We ran MACE-MPA-0 (machine-learned potential) on substitutional manganese on the vanadium site (Mn(V)) in VRh3 (Pm-3m) (1 in 8) and found that its substitution energy is 0.81 eV.

We ran HSE06 hybrid DFT on substitutional tantalum on the niobium site (Ta(Nb)) in orthorhombic potassium niobium oxide (1 in 8) and found that its substitution energy is -0.68 eV.

When substitutional cadmium on the manganese site (Cd(Mn)) in CsMnTe2 (P-1) (1 in 8) is calculated with r2SCAN+rVV10 (remark: doubtful: it includes the strain energy of another functional's geometry), the substitution energy is 0.79 eV.

When substitutional nickel on the ruthenium site (Ni(Ru)) in TaRuCu2 (I4/mmm) (1 in 9) is calculated with HSE06 hybrid DFT (remark: doubtful: it includes the strain energy of another functional's geometry), the substitution energy is 0.63 eV.